DFT results

With ωB97X-D3(BJ), we obtain for gaseous BMe2(CH2Ph)⁺ (doublet, cation of: (benzyl)dimethylborane) a Hirshfeld charge q(B) of 0.25 e, a least positive methyl ligand charge (Hirshfeld) of -0.01 e, a highest signed partial charge on one Me ligand (Hirshfeld partitioning) of 0.02 e, a Hirshfeld charge on the benzyl ligand of 0.74 e, a Hirshfeld spin on B of 0.07 and a lowest Hirshfeld spin population among the CH3 ligands of 0.01.